Simulation summary

## LaPdAl11 in C2/m
r²SCAN results
L* (CIELAB colour): 90
redness (a*): 0.00
b* value: 2
chroma in the CIE L*a*b* colour space: 2

## Ca2Zn3Ga4Ge in No. 115
r²SCAN results
L* (CIELAB colour): 81
redness (a*): 2
b* value: -1
chroma in the CIE L*a*b* colour space: 2

## TiIrP in No. 11
r²SCAN results
L* (CIELAB colour): 78
redness (a*): 0.00
b* value: 3
chroma in the CIE L*a*b* colour space: 3

## LaNi4Al8 in No. 139
r²SCAN results
L* (CIELAB colour): 77
redness (a*): -2
b* value: -1
chroma in the CIE L*a*b* colour space: 2